compound  symmetry  system  method  result
In4Sn  P3m1  wavelength: 633, thickness: 10  DFT-PBEsol  minimum plasma frequency over polarization directions 8.56 eV; R at 633 nm 91 %; LSPR quality factor −ε′/ε″ (λ = 633 nm) 2.90; CIE L* 96; CIELAB a* 0.00; CIE b* 0.00
rocksalt YS  -  -  DFT-r2SCAN  magnetic moment per atom 0.0 Bohr magnetons per atom